When Ti₃TaSi₈ (C222) is calculated with DFT-LDA, the density of states within about 0.4 eV of the Fermi level is 0.272 states/eV per atom.
When Hf4ZrTa5Si6 (P3) (+3.6% biaxial strain in the (0001) plane) is calculated with DFT (PBE), the density of states within about 0.4 eV of the Fermi level is 0.631 states/eV per atom.
When LiAg₂Al (P4/mmm) (ordered, space group P4/mmm, 33% unlike pairs) is calculated with r2SCAN meta-GGA (remark: doubtful), the density of states within about 0.4 eV of the Fermi level is 0.273 states/eV per atom and the energy relative to the Fm-3m order is 85.47 meV/atom.
When triiron carbide (Pnma) is calculated with DFT (PBEsol), the density of states within about 0.4 eV of the Fermi level is 0.972 states/eV per atom, the spin polarisation near the Fermi level is -5.50 % and the largest spin moment on one atom is 1.828 μB.
When NbW2MoSe8 (P-6m2) is calculated with GFN1-xTB (tight binding), the density of states within about 0.4 eV of the Fermi level is 0.277 states/eV per atom, the shear modulus (Hill average) is 26.59 GPa, the Young's modulus (Hill average) is 68.14 GPa, the elastic constant C11 is 143.9 GPa, the elastic constant C12 is 28.07 GPa and the elastic constant C13 is 13.13 GPa.
When FeZn₁₃ (C2/m) (-2% biaxial strain parallel to (001)) is calculated with DFT-LDA, the density of states within about 0.4 eV of the Fermi level is 0.312 states/eV per atom and the largest spin moment on one atom is 0.000 μB.
When W₅Mo₂C₇ (Cm) (+1.2% strain applied along the [001] axis) is calculated with vdW-DF-cx, the density of states within about 0.4 eV of the Fermi level is 0.177 states/eV per atom.
We ran RPBE on Mn₅CuSe₆ (R3̄) (remark: not the ground state) and found that its density of states within about 0.4 eV of the Fermi level is 0.602 states/eV per atom, its spin polarisation near the Fermi level is 16.40 % and its largest spin moment on one atom is 3.990 μB.
We ran DFT (PBEsol) on Hf₃Nb₂Cr₃N₈ (Pm) (+1.5% biaxial strain parallel to (100)) and found that its density of states within about 0.4 eV of the Fermi level is 0.345 states/eV per atom, its spin polarisation near the Fermi level is -6.95 %, its largest spin moment on one atom is 2.002 μB, its energy relative to the unstrained cell is 7.802 meV/atom and its mean in-plane stress, positive in tension is 7.926 GPa.
When MoSe3 (Imma) is calculated with revTPSS, the density of states within about 0.4 eV of the Fermi level is 0.632 states/eV per atom.
We ran LDA (VWN) on ZrTi₇Si₈ (Amm2) (-2.4% biaxial strain parallel to (100)) and found that its density of states within about 0.4 eV of the Fermi level is 0.599 states/eV per atom.
When Fe3Co2Ni7 (P-4m2) is calculated with DFT (PBEsol), the density of states within about 0.4 eV of the Fermi level is 0.811 states/eV per atom, the spin polarisation near the Fermi level is -51.09 % and the largest spin moment on one atom is 2.758 μB.
We ran r2SCAN meta-GGA on Hf3WO8 (Pmmm) (remark: doubtful: the average over energy may be far from the value at the Fermi level itself, and can even change the other way) and found that its density of states within about 0.4 eV of the Fermi level is 0.390 states/eV per atom.
We ran r2SCAN meta-GGA on Si₆C₄SnGe (P1) (+1% biaxial strain parallel to (001)) and found that its density of states within about 0.4 eV of the Fermi level is 0.197 states/eV per atom and its mean in-plane stress, positive in tension is 2.624 GPa.
When NiHgF₃ (Pm3̄m) (spins antiparallel between neighbouring (110) planes) is calculated with DFT-LDA, the density of states within about 0.4 eV of the Fermi level is 0.484 states/eV per atom, the largest spin moment on one atom is 1.431 μB and the energy relative to the ferromagnetic start is -205.8 meV per Ni atom.
We ran DFT (PBE) on VW3S4Se4 (P3m1) (on the lattice of TaW3S4Se4) and found that its density of states within about 0.4 eV of the Fermi level is 0.158 states/eV per atom, its spin polarisation near the Fermi level is -21.60 % and its largest spin moment on one atom is 0.692 μB.